First-principles data

Calculations on a sheet of NbV₃Te₈ (R-3m) (1L nanosheet) with r2SCAN+rVV10 yield a calculated band gap Eg of 0.00 eV.
Calculations on V₃Cr₂ (001) (I4/mmm) (21.8 Å thick) with HSE06 hybrid DFT yield a calculated band gap Eg of 0.00 eV.